First-principles data

According to r²SCAN+rVV10, the reaction B-C + H2 → B-H + H-C of one molecule with one B-C bond in non-crystalline SiBCN with 8 atom % H (represented by Si28B24N54C8H10) (single representative site, B-C length 1.57 Å, attacked B coordination 2 N + 1 C, leaving C coordination 2 B + 2 Si, angles at C of 108, 113 and 114 deg to the bond) (remark: barely checked against measurements; the glass is a bond-switching model; other bonds change too; this glass's gap and easiest reactions may be those of defects; probably about 0.2 eV too low, to judge by coupled cluster on molecules) has an energy of the transition state with respect to the separated reactants (free molecule and glass) of 1.95 eV and an activation energy relative to the molecule's lowest-energy state next to the bond of 1.58 eV.
According to rev-vdW-DF2//r²SCAN+rVV10, the reaction Ru(tmm)(CO)3 → Ru(tmm)(CO)2* + CO (Ru(tmm)(CO)3 = tricarbonyl(trimethylenemethane)ruthenium) at a full inhibitor layer of trichloro(propyl)silane (bound by Si(nPr)Cl3 + H* → SiC3H7Cl2* + HCl; 2.6 per nm²) on a-Si3N4 with an areal density of 4.3 per nm² for NH2 and 4.3 per nm² for NH (A = 1.16 nm² per cell) (remark: not checked against measurements; a higher saddle may lie on the way; from a constrained structure, not a true saddle; its edge-sharing tetrahedra may be unusually reactive; one patch of a glass that a learned potential made; the slab has a lower form) has a TS energy relative to separated reactants of 2.02 eV, an energy barrier with respect to the adsorbed state of 2.57 eV and a shift of the transition-state energy by the inhibitor, inhibited less uninhibited surface, each at its best site of 1.03 eV.
According to rev-vdW-DF2 on r²SCAN+rVV10 geometries, the reaction Si-O + H2O → Si-OH + H-O of one molecule with one Si-O bond in low-k organosilicate glass (SiCOH) with a 2:3 CH3:Si ratio (Si27C18O45H54 supercell) (for cleavage of one 1.61 Å bond selected for a low transition-state energy, where the attacked Si has 4 O neighbors and the departing O has 2 Si neighbors, with an Si–O–Si angle of 133°) (remark: barely checked against measurements; the glass is a bond-switching model; probably about 0.2 eV too low, to judge by coupled cluster on molecules) has an energy of the transition state with respect to the separated reactants (free molecule and glass) of 0.91 eV and an activation energy relative to the molecule's lowest-energy state next to the bond of 1.02 eV.
At the PBE0-D3(BJ) on r²SCAN+rVV10 geometries level, the reaction Al-N + H2 → Al-H + H-N of one molecule with one Al-N bond in AlN in the amorphous state (lowest located in a site search for this bond type) (remark: barely checked against measurements; a learned potential made the glass; probably about 0.2 eV too low, to judge by coupled cluster on molecules; the search is unsure in glasses with a metal; the molecule may have easier ways to react) shows an energy of the transition state with respect to the separated reactants (free molecule and glass) of 0.60 eV.
According to r²SCAN+rVV10, the reaction Ru(EtCp)(NC4H4) → Ru(EtCp)* + NC4H4* (Ru(EtCp)(NC4H4) = (ethylcyclopentadienyl)(pyrrolyl)ruthenium) on bare Ru(0001) slab (A = 1.01 nm² per cell) (remark: this method missed its lab check on barriers; a higher saddle may lie on the way; crowded by its periodic images) has a TS energy relative to separated reactants of -3.59 eV.
At the r²SCAN+rVV10 level, the reaction Ru(acac)2(CO)2 → Ru(acac)(CO)2* + acac* (Ru(acac)2(CO)2 = bis(acetylacetonato)dicarbonylruthenium) on amorphous Ta2O5 with 4.7 OH/nm² (A = 1.27 nm² per cell) (remark: this method missed its lab check on barriers; from a constrained structure, not a true saddle; one patch of a glass that a learned potential made; the slab has a lower form) shows a TS energy relative to separated reactants of 0.40 eV.
According to r²SCAN+rVV10, the reaction [C4H7O]* + Hf(NEtMe)4 → NEtMe* + [C4H7O]Hf(NEtMe)3* (Hf(NEtMe)4 = tetrakis(ethylmethylamido)hafnium) at a full inhibitor layer of butanal (bound by butanal → C4H7O* + ½ H2; 4.0 per nm²), less one molecule per cell, on bare W(110) slab (A = 1.48 nm² per cell) (remark: not checked against measurements; from a constrained structure, not a true saddle) has a TS energy relative to separated reactants of 1.22 eV and an energy barrier with respect to the adsorbed state of 2.34 eV.
According to rev-vdW-DF2//r²SCAN+rVV10, the reaction O-H* + HfCl4 → O-HfCl3* + HCl at a full inhibitor layer of trimethoxy(propyl)silane (bound by Si(nPr)(OMe)3 + H* → SiC5H13O2* + CH4O; 2.0 per nm²) on amorphous TiO2 with 4.1 OH/nm² (A = 1.46 nm² per cell) (remark: not checked against measurements; from a constrained structure, not a true saddle; one patch of a glass that a learned potential made; the top may be a constrained point on the way into the layer) has a TS energy relative to separated reactants of -0.30 eV and a shift of the transition-state energy by the inhibitor, inhibited less uninhibited surface, each at its best site of 0.87 eV.
According to optB88-vdW//r²SCAN+rVV10, the reaction [C2H3O2]* + Hf(NO3)4 → NO3* + [C2H3O2]Hf(NO3)3 at a full inhibitor layer of acetic acid (bound by AcOH + OH* → C2H3O2* + H2O; 3.4 per nm²) on amorphous SiO2 with 4.1 OH/nm² (A = 1.45 nm² per cell) (remark: not checked against measurements; an unconfirmed saddle; one patch of a glass that a learned potential made; the slab has a lower form) has a TS energy relative to separated reactants of 0.15 eV and an energy barrier with respect to the adsorbed state of 1.74 eV.
According to r²SCAN+rVV10, the reaction [CH2O3S]H* + RuO4 → [CH2O3S]ORuO2(OH)* at a full inhibitor layer of methanesulfonic acid (bound by MeSO3H → CH3SO3* + ½ H2; 5.4 per nm²) on bare Cu(111) (1.48 nm² cell) (remark: not checked against measurements; an unconfirmed saddle; the reference layer relaxed to a lower form) has a TS energy relative to separated reactants of 0.74 eV.
At the rev-vdW-DF2//r²SCAN+rVV10 level, the reaction [C4H9S]* + Mo(NMe2)4 → NMe2* + [C4H9S]Mo(NMe2)3 (Mo(NMe2)4 = tetrakis(dimethylamido)molybdenum) at a full inhibitor layer of butanethiol (bound by BuSH → C4H9S* + ½ H2; 5.6 per nm²), less one molecule per cell, on pristine (100) surface of TiN (A = 1.78 nm² per cell) (remark: not checked against measurements; from a constrained structure, not a true saddle; its electronic state is in doubt; the reference layer relaxed to a lower form) shows a TS energy relative to separated reactants of 3.48 eV and an energy barrier with respect to the adsorbed state of 4.14 eV.
According to optB88-vdW//r²SCAN+rVV10, the reaction GeH4 → GeH3* + H* (with the H going to the surface's O) on amorphous Al2O3 with 7.2 OH/nm² (A = 1.11 nm² per cell) (remark: r2SCAN+rVV10 missed its lab check on barriers; one patch of a glass that a learned potential made; the slab has a lower form) has a TS energy relative to separated reactants of 1.11 eV.
At the rev-vdW-DF2//r²SCAN+rVV10 level, the reaction MoO2(acac)2 → C10H13MoO6* + H* (by C-H scission; MoO2(acac)2 = bis(acetylacetonato)dioxomolybdenum) at a full inhibitor layer of acetylacetone (enol) (bound by Hacac → C5H7O2* + ½ H2; 3.3 per nm²) on bare Mo(110) (1.54 nm² cell) (remark: not checked against measurements; an unconfirmed saddle) shows a TS energy relative to separated reactants of 1.45 eV, an energy barrier with respect to the adsorbed state of 2.22 eV and a shift of the transition-state energy by the inhibitor, inhibited less uninhibited surface, each at its best site of 7.28 eV.
At the r²SCAN+rVV10 level, the reaction Ru(tmm)(CO)3 → Ru(tmm)(CO)2* + CO (Ru(tmm)(CO)3 = tricarbonyl(trimethylenemethane)ruthenium) at a full inhibitor layer of trimethoxy(propyl)silane (bound by Si(nPr)(OMe)3 + H* → SiC5H13O2* + CH4O; 2.3 per nm²) on hydroxylated monoclinic ZrO2(-111), with 4.5 bridging OH per nm² (1.33 nm² cell) (remark: not checked against measurements; from a constrained structure, not a true saddle) shows a TS energy relative to separated reactants of 4.99 eV, an energy barrier with respect to the adsorbed state of 5.51 eV and a shift of the transition-state energy by the inhibitor, inhibited less uninhibited surface, each at its best site of 4.29 eV.
At the r²SCAN on r²SCAN+rVV10 geometries level, the reaction Si-O + NH3 → Si-NH2 + H-O of one molecule with one Si-O bond in P2O5-SiO2 glass with an atomic ratio Si:P of 8:1 (model composition Si32P4O74) (at one 1.63 Å bond picked for a low transition state and for a low product, with the attacked Si bonded to 4 O, and the leaving O to 1 P and 1 Si at an angle of 155° to the bond) (remark: barely checked against measurements; the glass is a bond-switching model; probably about 0.2 eV too low, to judge by coupled cluster on molecules; a higher saddle may lie on the way) shows an energy of the transition state with respect to the separated reactants (free molecule and glass) of 0.59 eV and an activation energy relative to the molecule's lowest-energy state next to the bond of 1.08 eV.
At the PBE0-D3(BJ) on r²SCAN+rVV10 geometries level, the reaction Si-H + H2O → Si-OH + H2 of one molecule with one Si-H bond in hydrogenated a-Si containing 10 atomic percent hydrogen (represented by H12Si108) (at one 1.5 Å bond picked as typical, with the attacked Si bonded to 2 H and 2 Si, and the leaving H to 1 Si) (remark: barely checked against measurements; a learned potential made the glass; some cells of the glass have a lower form; probably about 0.2 eV too low, to judge by coupled cluster on molecules) shows an energy of the transition state with respect to the separated reactants (free molecule and glass) of 1.39 eV.